r²SCAN run on orthorhombic CuAu3Mg2(010) surface [Cmmm], 6.7 Å slab finished: work function = 4.3 eV
PBEsol run on orthorhombic WYB4(010) surface [Pbam], 17.4 Å slab finished: work function = 4.4 eV
r2SCAN+rVV10 run on cubic AlNiMoTa(110) surface [F-43m], 4.3 Å slab finished: work function = 4.5 eV
PBEsol run on tetragonal PtPdGe(100) surface [P4/nmm], 3.8 Å slab finished: work function = 4.9 eV
N12 run on tetragonal Cu2AgY3(110) surface [P4/mmm], 7.4 Å slab finished: work function = 3.0 eV
r2SCAN+SOC run on RhCu5 [Cmmm], (100) surface, 7.3 Å film finished: work function = 4.7 eV
PBEsol run on tetragonal cerium fluorosulfide (CeSF) [P4/nmm], (001) surface, 13.8 Å slab finished: work function = 4.6 eV
HSE06 run on tetragonal AlZn7(100) surface [I4/mmm], 9.7 Å slab finished: work function = 4.4 eV
PBEsol run on B2 ErZn [Pm-3m], (110) surface, 5.0 Å film finished: work function = 3.2 eV
r²SCAN run on CaZnGa3 [I-4m2], (100) surface, 4.2 Å film finished: work function = 3.8 eV
HSE06 run on tetragonal Ga2InPtLa(100) surface [P4/nmm], 6.6 Å slab finished: work function = 4.0 eV
PBEsol run on MnPdTe4, (010) film, about 8 Å thick ({11-20} on the underlying hexagonal axes), with Cd for the outermost Mn finished: work function = 4.5 eV
HSE06 run on hexagonal InPd3(0001) surface [P63/mmc], 15.9 Å slab finished: work function = 4.7 eV
LDA run on tetragonal dizirconium silicide (Zr2Si) [I4/mmm], (001) surface, 7.6 Å slab finished: work function = 3.1 eV
r²SCAN run on AlOs, (110) surface slab, ~11 Å thick, outermost Os replaced by Ir finished: work function = 5.0 eV
optB88-vdW run on orthorhombic Ni3La3Ge2(001) surface [Cmcm], 7.9 Å slab finished: work function = 2.9 eV